Simulation summary

r2SCAN+rVV10 run on In2ZnSe2S2 (P1), T = 600 K finished: lattice thermal conductivity (kL) = 2.7 W/mK, lattice thermal conductivity κ_pure of isotopically pure material = 2.8 W/mK, lattice thermal conductivity of a polycrystal with 100 nm grains = 1.8 W/mK, phononic thermal diffusivity = 1.7 mm²/s, constant-volume heat capacity = 1.61 MJ/(m³ K), Cv-weighted anharmonic phonon linewidth as % of frequency = 3.1
r2SCAN run on GaNaSi2O6 (C2/c), T = 600 K finished: lattice thermal conductivity (κl) along [100] = 3.0 W/mK, κL along b = 3.2 W/mK, phonon thermal conductivity parallel to c = 4.9 W/mK
r2SCAN+rVV10 run on aluminum iridium bromide (AlIrBr6) (C2), T = 600 K finished: lattice thermal conductivity (κl) along [100] = 3.1 W/mK, κL along b = 2.9 W/mK, phonon thermal conductivity parallel to c = 0.75 W/mK
r2SCAN run on α-B2O3 (P3_121), T = 600 K finished: lattice thermal conductivity (κl) along [100] = 6.1 W/mK, κL along b = 6.1 W/mK, phonon thermal conductivity parallel to c = 3.2 W/mK
r2SCAN+rVV10 run on Ca6TeSe5 (C2/m), T = 300 K finished: lattice thermal conductivity (kL) = 7.8 W/mK, lattice thermal conductivity κ_pure of isotopically pure material = 8.2 W/mK, lattice thermal conductivity of a polycrystal with 100 nm grains = 4.5 W/mK, phononic thermal diffusivity = 5.3 mm²/s, constant-volume heat capacity = 1.48 MJ/(m³ K), Cv-weighted anharmonic phonon linewidth as % of frequency = 0.96
r2SCAN+rVV10 run on CrPS4 (P-1), at 600 K finished: lattice thermal conductivity (kL) = 3.4 W/mK, lattice thermal conductivity κ_pure of isotopically pure material = 3.4 W/mK, lattice thermal conductivity of a polycrystal with 100 nm grains = 2.7 W/mK, phononic thermal diffusivity = 1.9 mm²/s, constant-volume heat capacity = 1.81 MJ/(m³ K), Cv-weighted anharmonic phonon linewidth as % of frequency = 2.1
r2SCAN+U run on VB4O7 (Cmcm), T = 300 K finished: lattice thermal conductivity (kL) = 31 W/mK, lattice thermal conductivity κ_pure of isotopically pure material = 31 W/mK, lattice thermal conductivity of a polycrystal with 100 nm grains = 15 W/mK, phononic thermal diffusivity = 11 mm²/s, constant-volume heat capacity = 2.69 MJ/(m³ K), Cv-weighted anharmonic phonon linewidth as % of frequency = 0.70
r2SCAN run on Lu6WO12 (R-3), at 300 K finished: lattice thermal conductivity (κl) along [100] = 3.6 W/mK, κL along b = 3.6 W/mK, phonon thermal conductivity parallel to c = 4.8 W/mK